Simulation summary

[r²SCAN] rock-salt TmS: absorption cross section per unit volume of a small sphere in water from 400 to 700 nm = 71 μm²/μm³, absorption cross section per unit volume of a small sphere in water from 700 to 1350 nm = 1.6 μm²/μm³
[r²SCAN] Ti4Ni15Sb (space group P4/mmm, tetragonal): absorption cross section per unit volume of a small sphere in water from 400 to 700 nm = 8.6 μm²/μm³, absorption cross section per unit volume of a small sphere in water from 700 to 1350 nm = 2.1 μm²/μm³
[r²SCAN] LaAu6Al4 (space group P-6m2): absorption cross section per unit volume of a small sphere in water from 400 to 700 nm = 17 μm²/μm³, absorption cross section per unit volume of a small sphere in water from 700 to 1350 nm = 4.2 μm²/μm³
[r²SCAN] HfPd3 (space group Pm-3m, cubic): absorption cross section per unit volume of a small sphere in water from 400 to 700 nm = 5.7 μm²/μm³, absorption cross section per unit volume of a small sphere in water from 700 to 1350 nm = 1.4 μm²/μm³
[r2SCAN+rVV10] Y2InS (space group R-3m): absorption cross section per unit volume of a small sphere in water from 400 to 700 nm = 25 μm²/μm³, absorption cross section per unit volume of a small sphere in water from 700 to 1350 nm = 5.9 μm²/μm³
[r²SCAN] Y2MgFeC (space group P4/mmm, tetragonal): absorption cross section per unit volume of a small sphere in water from 400 to 700 nm = 16 μm²/μm³, absorption cross section per unit volume of a small sphere in water from 700 to 1350 nm = 8.0 μm²/μm³
[r2SCAN+rVV10] Rb3Y2ZrS6 (space group C2/m): absorption cross section per unit volume of a small sphere in water from 400 to 700 nm = 1.9 μm²/μm³, absorption cross section per unit volume of a small sphere in water from 700 to 1350 nm = 2.2 μm²/μm³
[r²SCAN] Ti3GeCN (space group P-3m1): absorption cross section per unit volume of a small sphere in water from 400 to 700 nm = 17 μm²/μm³, absorption cross section per unit volume of a small sphere in water from 700 to 1350 nm = 4.4 μm²/μm³